α-cristobalite SiO$_{2}$(101) (4.9 F/nm²) with 0.6 HF/nm² added, recoil ejection of OH from the surface, kick along the outward normal to the group OH as a whole, which has 1 O-Si bond to the surface and whose O lies 0.61 Å below the highest atom, 1.63 nm² cell at 0 K
functional: r2SCAN molecular dynamics
remark: not checked against measurements
estimated asymptotic outward kinetic energy of OH for an initial recoil energy of 8.219 eV: 0.24 eV
estimated asymptotic outward kinetic energy of OH for an initial recoil energy of 8.671 eV: 0.88 eV

monoclinic hafnium oxide (P2$_{1}$/c), F incorporated on the O sublattice paired with Ba incorporated on the Hf sublattice, charge 0, spin 1/2, on the O site with 3 Hf at a mean 2.08 Å, about C1 symmetry, nucleus: Hf with 8 O at 2.04 to 2.88 Å, 2.16 Å from the atom with the most spin
functional: hybrid DFT (HSE06)
remark: this charge is never the stable one
spin density integrated over the atom's Voronoi cell: -0.007 electrons
atomic p spin population ρ$_{p}$ (PAW sphere): -0.001 electrons
atomic d spin population ρ$_{d}$ (PAW sphere): -0.006 electrons